First-principles data

SnGa3Au4Ca2 (space group P-4m2, No. 115), neutral missing Ca atom (v_Ca), 30-atom simulation cell by AM05 => density of states within about 0.4 eV of the Fermi energy 0.399 states/eV per atom
Ge2Si (space group C222_1, No. 20), substitutional P impurity at the Ge site (P_Ge) (site 2 of 3), 1-in-32 replacement by hybrid DFT (HSE06) => computed largest E_g near the Fermi energy 1.098 eV, computed occupied-unoccupied gap 0.000 eV
SnCrO4 (space group I-4m2, No. 119) by DFT (PBEsol) => transverse acoustic velocity v_T in polycrystalline form 2.887 km/s, Debye temperature from elastic constants 423.0 K
PdRu5Zr6 (space group Immm, No. 71) by DFT (r2SCAN) => density of states within about 0.4 eV of the Fermi energy 0.542 states/eV per atom